Formula; Symmetry; Case; Theory; Static dielectric constant ε_0
MgIn2SnO6; R3; -0.5% uniaxial strain along [1-100]; GGA-PBEsol; 12.0
AlGaV₂O₈; Cm, #8; -; GGA-PBEsol; 31.1
SrAlInSnO₆; R3, #146; +1% (112̄0) biaxial strain; r²SCAN; 9.3
KNaZnS₂; C2/c, #15; -; r²SCAN; 10.7
Pb₂Sb₂O₄BrCl; Amm2, #38; +1.6% strain along the [001] axis, no transverse cell relaxation; GGA-PBEsol; 28.7
Ca₃PbF₈; Pm3̄m, #221; +1.6% (001) biaxial strain, out-of-plane dimension fixed; r²SCAN; 11.4
Na₂LiInBrCl₅; P1, #1; -; GGA-PBEsol; 6.5
double perovskite MgLa₂GeO₆; -; uniaxially strained by +3% along [112̄0]; r2SCAN+D3(BJ); 24.8